DFT results

Within AK13, a gold-for-titanium substitution (AuTi) in tetragonal TiPbO3 (1 out of 8) is found to have a net spin magnetisation per cell of 0.999 μ_B and a highest spin moment of any atom of 0.595 μ_B.
A nitrogen-for-oxygen substitution (NO) (site 3 of 3) in triclinic Ru2BaO8 [#2] (1 out of 24) was studied in HISS, where its net spin magnetisation per cell equals 5 μ_B and its highest spin moment of any atom equals 0.481 μ_B.
A chromium-for-vanadium substitution (Cr_{V}) in orthorhombic V2CaO5 [#59] (1 out of 8) was studied in r²SCAN (remark: not the ground state), where its net spin magnetisation per cell equals 9 μ_B and its highest spin moment of any atom equals 1.684 μ_B.
Within LAK, an arsenic-for-oxygen substitution (AsO) in B3 ZnO (1 out of 16) is found to have a net spin magnetisation per cell of 1 μ_B and a highest spin moment of any atom of 0.272 μ_B.
A neutral zirconium vacancy (VZr) (site 2 of 2) in monoclinic Zr3Al2Zn3N8 [#8] (periodic cell with 32 atoms) was studied in GGA-PBEsol, where its net spin magnetisation per cell equals 3.908 μ_B and its highest spin moment of any atom equals 0.851 μ_B.
Within LDA, a neutral As vacancy (site 4 of 5) in InAl7PAs7 [Cm] (32-atom cell) (remark: doubtful) is found to have a net spin magnetisation per cell of 0.133 μ_B and a highest spin moment of any atom of 0.028 μ_B.
A neutral oxygen vacancy (Vac_{O}) (site 7 of 10) in triclinic V2NbTaO10 [#1] (periodic cell with 28 atoms) was studied in GGA-PBEsol (remark: doubtful: it relaxed to a cell whose proportions differ from the given one's by over 8%), where its net spin magnetisation per cell equals 2 μ_B and its highest spin moment of any atom equals 0.448 μ_B.
Within LDA, a bismuth-for-titanium substitution (BiTi) in tetragonal TiS [#109] (1 out of 18) (remark: doubtful) is found to have a net spin magnetisation per cell of 0.002 μ_B and a highest spin moment of any atom of 0.000 μ_B.
Within HISS, As substituting for S in RbAuHgS2 [P-1] (1 in 12) (remark: doubtful) is found to have a net spin magnetisation per cell of 1 μ_B.
Within r2SCAN+D3(BJ), P substituting for Sn in 1T-SnSe2 [P-3m1] (1 in 9) (remark: doubtful) is found to have a net spin magnetisation per cell of 0.481 μ_B and a highest spin moment of any atom of 0.073 μ_B.
Within PBEsol+SOC, Fe substituting for Al in ScAlO3 perovskite [Pnma] (1 in 8) is found to have a net spin magnetisation per cell of 0.999 μ_B, a highest spin moment of any atom of 0.919 μ_B and a largest absolute orbital contribution to an atom's magnetic moment of 0.188 μ_B.
Within GGA-PBEsol, Ru substituting for Ca in CaF2 [Fm-3m] (1 in 8) is found to have a net spin magnetisation per cell of 4 μ_B and a highest spin moment of any atom of 3.207 μ_B.
Within GGA-PBEsol, Sr substituting for Y (6-fold site) in MgY2O4 [Imma] (1 in 8) is found to have a net spin magnetisation per cell of 0.905 μ_B and a highest spin moment of any atom of 0.145 μ_B.
A neutral H interstitial in PdPbF6 [R-3m] (32-atom cell) was studied in r2SCAN+rVV10, where its net spin magnetisation per cell equals 1 μ_B and its highest spin moment of any atom equals 0.638 μ_B.
Within r2SCAN+D3(BJ), a bismuth-for-magnesium substitution (BiMg) (site 1 of 3) in wadsleyite (Mg2SiO4) (1 out of 8) is found to have a net spin magnetisation per cell of 1 μ_B and a highest spin moment of any atom of 0.182 μ_B.
C substituting for N (site 2 of 4) in In2GaAl3N6 [R3] (1 in 24) was studied in r2SCAN+D3(BJ)-ATM, where its net spin magnetisation per cell equals 1 μ_B and its highest spin moment of any atom equals 0.382 μ_B.
A rhodium-for-zinc substitution (RhZn) in kesterite-type SnZnCu2S4 (1 out of 4) was studied in GGA-PBEsol (remark: doubtful), where its net spin magnetisation per cell equals 0.107 μ_B and its highest spin moment of any atom equals 0.045 μ_B.
A magnesium-for-silicon substitution (MgSi) in beta-Sr2SiO4 (1 out of 4) was studied in GGA-PBEsol, where its net spin magnetisation per cell equals 2 μ_B and its highest spin moment of any atom equals 0.512 μ_B.
Within r²SCAN, the neutral fluorine interstitial (F_{i}) in monoclinic VMg5O6 [#12] (periodic cell with 36 atoms) is found to have a net spin magnetisation per cell of 8 μ_B and a highest spin moment of any atom of 2.357 μ_B.
Within HSE, a nitrogen-for-oxygen substitution (NO) in tetragonal U4Te3O4 [#139] (dopant: N, 25%) is found to have a net spin magnetisation per cell of 9 μ_B and a highest spin moment of any atom of 2.602 μ_B.
Ir substituting for Pt in Ti2Pt2InBi [Fdd2] (1 in 8) was studied in r²SCAN (remark: doubtful: the moment doesn't fit the electron count, so bands are partly filled on this k-mesh), where its net spin magnetisation per cell equals 0.585 μ_B and its highest spin moment of any atom equals 0.081 μ_B.
Cs substituting for Ba (site 2 of 3) in Ba4Ta2O9 [P63/m] (1 in 8) was studied in r2SCAN+D3(BJ), where its net spin magnetisation per cell equals 1 μ_B and its highest spin moment of any atom equals 0.117 μ_B.
A tantalum-for-lead substitution (TaPb) in rock-salt PbSe (1 out of 16) was studied in vdW-DF-cx (remark: doubtful: the moment doesn't fit the electron count, so bands are partly filled on this k-mesh), where its net spin magnetisation per cell equals 1.279 μ_B and its highest spin moment of any atom equals 0.859 μ_B.
Within r²SCAN, a neutral chlorine interstitial (Cl_{i}) in rhombohedral LuNa3Cl6 [#148] (periodic cell with 30 atoms) is found to have a net spin magnetisation per cell of 1 μ_B and a highest spin moment of any atom of 0.383 μ_B.
Hg substituting for Li in LiLuC2O6 [R-3] (1 in 4) was studied in vdW-DF-C09, where its net spin magnetisation per cell equals 1 μ_B and its highest spin moment of any atom equals 0.488 μ_B.
A hafnium-for-vanadium substitution (Hf_{V}) in monoclinic VLaO4 (1 out of 4) was studied in r2SCAN+rVV10, where its net spin magnetisation per cell equals 1 μ_B and its highest spin moment of any atom equals 0.662 μ_B.
A neutral As vacancy (site 2 of 3) in Ga7P2As5 [I-4m2] (28-atom cell) was studied in r2SCAN+D3(BJ)-ATM (remark: doubtful), where its net spin magnetisation per cell equals 0.500 μ_B and its highest spin moment of any atom equals 0.057 μ_B.
An iridium-for-vanadium substitution (Ir_{V}) in kagome-staircase V2Ni3O8 (1 out of 4) was studied in TM, where its net spin magnetisation per cell equals 12 μ_B and its highest spin moment of any atom equals 1.591 μ_B.
A barium-for-potassium substitution (BaK) in orthorhombic PbCdKCs [#40] (dopant: Ba, 25%) was studied in HSE (remark: doubtful), where its net spin magnetisation per cell equals 0.250 μ_B and its highest spin moment of any atom equals 0.009 μ_B.
Within GGA-PBEsol, a phosphorus-for-oxygen substitution (PO) (6-fold site) in orthorhombic TiNaCsO3 [#63] (1 out of 18) (remark: doubtful: it relaxed to a cell whose proportions differ from the given one's by over 8%) is found to have a net spin magnetisation per cell of 1 μ_B and a highest spin moment of any atom of 0.431 μ_B.
A neutral N vacancy (site 1 of 8) in InGaAl2N4 [Pm] (32-atom cell) was studied in GGA-PBEsol (remark: doubtful), where its net spin magnetisation per cell equals 0.500 μ_B and its highest spin moment of any atom equals 0.030 μ_B.
A neutral fluorine vacancy (VF) (site 1 of 3) in monoclinic CrSrF5 [#15] (periodic cell with 28 atoms) was studied in r²SCAN, where its net spin magnetisation per cell equals 13 μ_B and its highest spin moment of any atom equals 2.770 μ_B.